- γ-NiZrH3: r²SCAN permittivity at 633 nm (ε1) 3.9, permittivity at 633 nm (ε2) 13
- Na2TlAlF6 [R3]: r²SCAN mean electron effective mass 0.92 m_e
- VB2F8 [C2/m]: r2SCAN+U+rVV10 hole mass (at 7° from the normal to the ab plane) 24 m_e
- SnAu11Sr [C2/m]: r²SCAN electrons per atom (filled shells, Au 5d) 9.8, band centre from the Fermi level (filled shells, Au 5d) -4.45 eV, electrons per atom (filled shells, Sn 5s) 1.6, band centre from the Fermi level (filled shells, Sn 5s) -8.12 eV, electrons per atom (filled shells, Sn 5p) 3.0, band centre from the Fermi level (filled shells, Sn 5p) -4.21 eV